Crystal, System, Theory, Remark, Result
a-In-Zn-O (cation ratio In:Zn = 1:1), metal with a share of the trapped electrons at interstitial H (charge -1; with two electrons trapped on metals), LAK on r2SCAN geometries, "such values missed their lab check, which had only other elements; a learned potential made the glass; most sites may ionize in a larger cell; some sites aren't minima in HSE06; most sites include a lasting rearrangement of the glass; most sites are probably less stable than at charge +1", "average absolute ¹¹⁵In quadrupole coupling constant C_Q over 21 sites occupied by In 271 MHz; ¹¹⁵In nuclear quadrupole coupling constant C_Q (absolute value, minimum over 21 indium sites) 115 MHz; max. absolute ¹¹⁵In QCC (C_Q, 21 In sites) 438 MHz; 1σ width of the distribution of indium-115 quadrupolar coupling (C_Q) magnitudes over 21 In sites 91 MHz; ¹¹⁵In NMR quadrupolar coupling magnitude abs(C_Q), averaged over the 6 sites with 3 In–O bonds each 336 MHz; ¹¹⁵In NMR quadrupolar coupling magnitude abs(C_Q), averaged over the 10 sites with 4 In–O bonds each 259 MHz"
non-crystalline In–Ga–Zn oxide with [In]:[Ga]:[Zn] = 10:1:1, nearest metal to an H on metal at an O vacancy holding two H (charge +2), HSE06 on r2SCAN geometries, "such values missed their lab check, which had only other elements; a learned potential made the glass", "average absolute ¹¹⁵In quadrupole coupling constant C_Q over 4 sites occupied by In 182 MHz; ¹¹⁵In nuclear quadrupole coupling constant C_Q (absolute value, minimum over 4 indium sites) 66 MHz; max. absolute ¹¹⁵In QCC (C_Q, 4 In sites) 303 MHz; 1σ width of the distribution of indium-115 quadrupolar coupling (C_Q) magnitudes over 4 In sites 103 MHz"
a-InGaZnO4 model prepared by cooling at 3 K/ps, metal with a share of the trapped electrons at interstitial H (charge -1; with two electrons trapped on metals), r2SCAN, "such values missed their lab check, which had only other elements; a learned potential made the glass; some sites may ionize in a larger cell; some sites aren't minima in HSE06; most sites include a lasting rearrangement of the glass; most sites are probably less stable than at charge +1", "¹¹⁵In NMR quadrupolar coupling magnitude abs(C_Q), averaged over the 6 sites with 5 In–O bonds each 229 MHz"
non-crystalline In–Ga–Zn oxide with [In]:[Ga]:[Zn] = 3:1:1, metal with a share of the trapped electrons at an O vacancy (charge 0), r2SCAN, "such values missed their lab check, which had only other elements; a learned potential made the glass; some sites may ionize in a larger cell; some sites include a lasting rearrangement of the glass", "average absolute ¹¹⁵In quadrupole coupling constant C_Q over 20 sites occupied by In 228 MHz; ¹¹⁵In nuclear quadrupole coupling constant C_Q (absolute value, minimum over 20 indium sites) 122 MHz; max. absolute ¹¹⁵In QCC (C_Q, 20 In sites) 443 MHz; 1σ width of the distribution of indium-115 quadrupolar coupling (C_Q) magnitudes over 20 In sites 84 MHz; ¹¹⁵In NMR quadrupolar coupling magnitude abs(C_Q), averaged over the 15 sites with 4 In–O bonds each 221 MHz; ¹¹⁵In NMR quadrupolar coupling magnitude abs(C_Q), averaged over the 3 sites with 5 In–O bonds each 166 MHz"
In2O3 with an amorphous structure, metal with a share of the trapped electrons at interstitial H (charge -1; with two electrons trapped on metals), HSE06 on r2SCAN geometries, "such values missed their lab check, which had only other elements; a learned potential made the glass; most sites may ionize in a larger cell; some sites aren't minima in HSE06; most sites include a lasting rearrangement of the glass; most sites are probably less stable than at charge +1", "average absolute ¹¹⁵In quadrupole coupling constant C_Q over 29 sites occupied by In 236 MHz; ¹¹⁵In nuclear quadrupole coupling constant C_Q (absolute value, minimum over 29 indium sites) 64 MHz; max. absolute ¹¹⁵In QCC (C_Q, 29 In sites) 382 MHz; 1σ width of the distribution of indium-115 quadrupolar coupling (C_Q) magnitudes over 29 In sites 81 MHz; ¹¹⁵In NMR quadrupolar coupling magnitude abs(C_Q), averaged over the 4 sites with 3 In–O bonds each 262 MHz; ¹¹⁵In NMR quadrupolar coupling magnitude abs(C_Q), averaged over the 20 sites with 4 In–O bonds each 246 MHz"
amorphous In-Ga oxide (In:Ga = 3:1), metal atom (of those within 4 Å) whose 1s level changes most at an O vacancy (charge +2), LAK on r2SCAN geometries, "such values missed their lab check, which had only other elements; a learned potential made the glass; some sites include a lasting rearrangement of the glass", "average absolute ¹¹⁵In quadrupole coupling constant C_Q over 12 sites occupied by In 229 MHz; ¹¹⁵In nuclear quadrupole coupling constant C_Q (absolute value, minimum over 12 indium sites) 91 MHz; max. absolute ¹¹⁵In QCC (C_Q, 12 In sites) 410 MHz; 1σ width of the distribution of indium-115 quadrupolar coupling (C_Q) magnitudes over 12 In sites 98 MHz; ¹¹⁵In NMR quadrupolar coupling magnitude abs(C_Q), averaged over the 7 sites with 5 In–O bonds each 248 MHz; ¹¹⁵In NMR quadrupolar coupling magnitude abs(C_Q), averaged over the 3 sites with 6 In–O bonds each 127 MHz"
amorphous In-Ga oxide (In:Ga = 1:2), metal with a share of the trapped electrons at interstitial H (charge -1; with two electrons trapped on metals), HSE06 on r2SCAN geometries, "such values missed their lab check, which had only other elements; a learned potential made the glass; some sites may ionize in a larger cell; most sites include a lasting rearrangement of the glass; most sites are probably less stable than at charge +1", "¹¹⁵In NMR quadrupolar coupling magnitude abs(C_Q), averaged over the 3 sites with 5 In–O bonds each 204 MHz"
amorphous In-Ga-Zn oxide (In:Ga:Zn = 2:3:1), metal with a share of the trapped electrons at an O vacancy holding one H (charge -1; with two electrons trapped on metals), LAK on r2SCAN geometries, "such values missed their lab check, which had only other elements; a learned potential made the glass; most sites may ionize in a larger cell; some sites include a lasting rearrangement of the glass; most sites are probably less stable than at charge +1", "average absolute ¹¹⁵In quadrupole coupling constant C_Q over 5 sites occupied by In 215 MHz; ¹¹⁵In nuclear quadrupole coupling constant C_Q (absolute value, minimum over 5 indium sites) 91 MHz; max. absolute ¹¹⁵In QCC (C_Q, 5 In sites) 346 MHz; 1σ width of the distribution of indium-115 quadrupolar coupling (C_Q) magnitudes over 5 In sites 93 MHz"
non-crystalline In–Ga–Zn oxide with [In]:[Ga]:[Zn] = 3:2:1, metal with a share of the trapped electrons at interstitial H (charge -1; with two electrons trapped on metals), r2SCAN, "such values missed their lab check, which had only other elements; a learned potential made the glass; some sites may ionize in a larger cell; most sites include a lasting rearrangement of the glass; most sites are probably less stable than at charge +1", "average absolute ¹¹⁵In quadrupole coupling constant C_Q over 15 sites occupied by In 251 MHz; ¹¹⁵In nuclear quadrupole coupling constant C_Q (absolute value, minimum over 15 indium sites) 165 MHz; max. absolute ¹¹⁵In QCC (C_Q, 15 In sites) 379 MHz; 1σ width of the distribution of indium-115 quadrupolar coupling (C_Q) magnitudes over 15 In sites 60 MHz; ¹¹⁵In NMR quadrupolar coupling magnitude abs(C_Q), averaged over the 8 sites with 4 In–O bonds each 270 MHz; ¹¹⁵In NMR quadrupolar coupling magnitude abs(C_Q), averaged over the 4 sites with 5 In–O bonds each 225 MHz"
a-In-Zn-O (cation ratio In:Zn = 1:3), metal with a share of the trapped electrons at an O vacancy (charge 0), LAK on r2SCAN geometries, "such values missed their lab check, which had only other elements; a learned potential made the glass; most sites may ionize in a larger cell; some sites include a lasting rearrangement of the glass", "average absolute ¹¹⁵In quadrupole coupling constant C_Q over 14 sites occupied by In 205 MHz; ¹¹⁵In nuclear quadrupole coupling constant C_Q (absolute value, minimum over 14 indium sites) 117 MHz; max. absolute ¹¹⁵In QCC (C_Q, 14 In sites) 297 MHz; 1σ width of the distribution of indium-115 quadrupolar coupling (C_Q) magnitudes over 14 In sites 57 MHz; ¹¹⁵In NMR quadrupolar coupling magnitude abs(C_Q), averaged over the 10 sites with 4 In–O bonds each 200 MHz; ¹¹⁵In NMR quadrupolar coupling magnitude abs(C_Q), averaged over the 3 sites with 5 In–O bonds each 195 MHz"
a-In-Zn-O (cation ratio In:Zn = 1:2), metal with a share of the trapped electrons at an O vacancy (charge 0), HSE06 on r2SCAN geometries, "such values missed their lab check, which had only other elements; a learned potential made the glass; some sites may ionize in a larger cell; some sites aren't minima in HSE06; some sites include a lasting rearrangement of the glass", "average absolute ¹¹⁵In quadrupole coupling constant C_Q over 10 sites occupied by In 260 MHz; ¹¹⁵In nuclear quadrupole coupling constant C_Q (absolute value, minimum over 10 indium sites) 56 MHz; max. absolute ¹¹⁵In QCC (C_Q, 10 In sites) 485 MHz; 1σ width of the distribution of indium-115 quadrupolar coupling (C_Q) magnitudes over 10 In sites 121 MHz; ¹¹⁵In NMR quadrupolar coupling magnitude abs(C_Q), averaged over the 4 sites with 3 In–O bonds each 341 MHz; ¹¹⁵In NMR quadrupolar coupling magnitude abs(C_Q), averaged over the 3 sites with 4 In–O bonds each 253 MHz"
amorphous In-Ga-Zn oxide (In:Ga:Zn = 4:2:3), nearest metal to an H on metal at an O vacancy holding two H (charge +2), r2SCAN, "such values missed their lab check, which had only other elements; a learned potential made the glass", "average absolute ¹¹⁵In quadrupole coupling constant C_Q over 4 sites occupied by In 265 MHz; ¹¹⁵In nuclear quadrupole coupling constant C_Q (absolute value, minimum over 4 indium sites) 195 MHz; max. absolute ¹¹⁵In QCC (C_Q, 4 In sites) 346 MHz; 1σ width of the distribution of indium-115 quadrupolar coupling (C_Q) magnitudes over 4 In sites 72 MHz"
amorphous In-Ga-Zn oxide (In:Ga:Zn = 5:1:6), metal with a share of the trapped electrons at an O vacancy holding one H (charge -1; with two electrons trapped on metals), LAK on r2SCAN geometries, "such values missed their lab check, which had only other elements; a learned potential made the glass; most sites may ionize in a larger cell; some sites aren't minima in HSE06; some sites include a lasting rearrangement of the glass; most sites are probably less stable than at charge +1", "¹¹⁵In NMR quadrupolar coupling magnitude abs(C_Q), averaged over the 5 sites with 4 In–O bonds each 206 MHz"
non-crystalline In–Ga–Zn oxide with [In]:[Ga]:[Zn] = 2:1:3, metal atom (of those within 4 Å) whose 1s level changes most at interstitial H (charge +1), LAK on r2SCAN geometries, "such values missed their lab check, which had only other elements; a learned potential made the glass", "average absolute ¹¹⁵In quadrupole coupling constant C_Q over 4 sites occupied by In 188 MHz; ¹¹⁵In nuclear quadrupole coupling constant C_Q (absolute value, minimum over 4 indium sites) 33 MHz; max. absolute ¹¹⁵In QCC (C_Q, 4 In sites) 288 MHz; 1σ width of the distribution of indium-115 quadrupolar coupling (C_Q) magnitudes over 4 In sites 114 MHz"
a-In-Zn-O (cation ratio In:Zn = 2:1), nearest metal to an H on metal at interstitial H (charge -1), LAK on r2SCAN geometries, "such values missed their lab check, which had only other elements; a learned potential made the glass; some sites aren't minima in HSE06; most sites probably have a lower form", "average absolute ¹¹⁵In quadrupole coupling constant C_Q over 4 sites occupied by In 280 MHz; ¹¹⁵In nuclear quadrupole coupling constant C_Q (absolute value, minimum over 4 indium sites) 228 MHz; max. absolute ¹¹⁵In QCC (C_Q, 4 In sites) 375 MHz; 1σ width of the distribution of indium-115 quadrupolar coupling (C_Q) magnitudes over 4 In sites 66 MHz"
a-In-Ga-O (cation ratio In:Ga = 2:1), metal with a share of the trapped electrons at an O vacancy (charge 0), HSE06 on r2SCAN geometries, "such values missed their lab check, which had only other elements; a learned potential made the glass; some sites may ionize in a larger cell; some sites include a lasting rearrangement of the glass", "average absolute ¹¹⁵In quadrupole coupling constant C_Q over 10 sites occupied by In 240 MHz; ¹¹⁵In nuclear quadrupole coupling constant C_Q (absolute value, minimum over 10 indium sites) 70 MHz; max. absolute ¹¹⁵In QCC (C_Q, 10 In sites) 424 MHz; 1σ width of the distribution of indium-115 quadrupolar coupling (C_Q) magnitudes over 10 In sites 102 MHz; ¹¹⁵In NMR quadrupolar coupling magnitude abs(C_Q), averaged over the 5 sites with 4 In–O bonds each 263 MHz; ¹¹⁵In NMR quadrupolar coupling magnitude abs(C_Q), averaged over the 4 sites with 5 In–O bonds each 194 MHz"